First-principles data

With vdW-DF2, we obtain for an As-for-S substitution (site 1 of 8) in trigonal NbZrHf2S8 (P3m1) (1 in 24) (remark: doubtful: it includes the strain energy of another functional's geometry) a substitution energy of 3.1 eV.
Calculations on an Ir-for-Rh substitution in tetragonal Pt3Rh (I4/mmm) (1 in 8) with HSE06 hybrid DFT yield a substitution energy of 0.3 eV.